Computed values

PbGe2Si5 (P3m1)
functional: DFT (LDA)
formation energy from the elements: 0.14 eV/atom

Sn2NbTe2 (I4/mmm)
functional: DFT (LDA)
formation energy from the elements: -0.07 eV/atom

V4Se3S5 (Cm)
functional: DFT (LDA)
remark: doubtful
formation energy from the elements: -0.99 eV/atom

InAl4N5 (I-4m2)
functional: DFT-r2SCAN
formation energy from the elements: -1.26 eV/atom

In8Mg (I4/mmm, No. 139)
functional: DFT-HSE06
formation energy from the elements: -0.02 eV/atom

Hg2Mg3Te6Zn (P3m1, No. 156)
functional: TPSS
remark: doubtful: it includes the strain energy of another functional's geometry
formation energy from the elements: -0.55 eV/atom

Si2CGe (I-42d)
functional: PBEsol+D3
remark: doubtful: it includes the strain energy of another functional's geometry
formation energy from the elements: 0.12 eV/atom

CuPt (Pm-3m, No. 221)
functional: DFT-PBEsol
formation energy from the elements: -0.09 eV/atom

AgAlS4Si (I-4, No. 82)
functional: N12
formation energy from the elements: -0.65 eV/atom

CaPbO2S (P4mm)
functional: SevenNet-l3i5 (machine-learned potential)
formation energy from the elements: -1.46 eV/atom

WAlS4 (Cmmm)
functional: DFT-r2SCAN
formation energy from the elements: -0.69 eV/atom

AuClS (P-1, No. 2)
functional: r2SCAN+D3(BJ)
formation energy from the elements: -0.30 eV/atom